{"compound": "2H-gallium arsenide", "system": "Bi substituting for Ga (Bi_Ga), 1 in 18", "method": "PBEsol", "substitutional energy [eV]": 2.03}
{"compound": "PdAu₇", "space_group": "Fm3̄m", "system": "Ni substituting for Pd (Ni_Pd), 1 in 4", "method": "MACE-MPA-0 (machine-learned potential)", "substitutional energy [eV]": 0.78}
{"compound": "MoSi2-type Ti₂Pd", "system": "Sc substituting for Ti (Sc_Ti), 1 in 18", "method": "r2SCAN+SOC", "substitutional energy [eV]": 0.15}
{"compound": "Ba₃CrN₃", "space_group": "P6₃/m", "system": "B substituting for N (B_N), 1 in 12", "method": "PBEsol", "substitutional energy [eV]": 3.85}